Calculated properties

According to r²SCAN molecular dynamics, the recoil ejection of Al from the surface of bare AlN(10-10) (kick 25° from the outward normal at a random open azimuth to the Al atom, which has 3 Al-N bonds to the surface and lies 0.21 Å below the highest atom, 0.93 nm² cell at 0 K, one trajectory after a recoil of 15.51 eV) has a local magnetic moment in the atomic spheres of the Al at 55.62 fs of 0.01 Bohr magnetons, a local magnetic moment in the atomic spheres of the Al at 67.84 fs of 0.01 Bohr magnetons and a local magnetic moment in the atomic spheres of the Al at 83.01 fs of 0.05 Bohr magnetons.